Calculated properties

SrCaPt3O8 (space group R3m) / MACE-MPA-0 (machine-learned potential) / volume per atom: 14.1 A^3/atom
Au2PbS3 (space group Cc) / DFT (PBE) / orientationally averaged effective hole mass (harmonic average): 0.394 mₑ
Al3As2Sb (space group I-4m2), on the lattice of Ga3As2Sb / DFT-LDA (remark: without LO-TO splitting) / highest Γ-point phonon frequency: 378 cm^-1
ordered NiSi0.25Ge0.75 (space group Pm) / rSCAN (remark: doubtful: it includes the strain energy of another functional's geometry) / formation enthalpy: -0.32 eV/atom